| crystal | space group | functional | result |
|---|---|---|---|
| Bi2Pd | C2/m | PBEsol | DOS near EF (about ±0.4 eV) 0.406 states/eV per atom |
| AlCo2Ni | P4/mmm | PBEsol | DOS near EF (about ±0.4 eV) 1.185 states/eV per atom; near-EF spin polarization -61.09 %; maximum spin magnetic moment on a single atom 1.325 Bohr magnetons |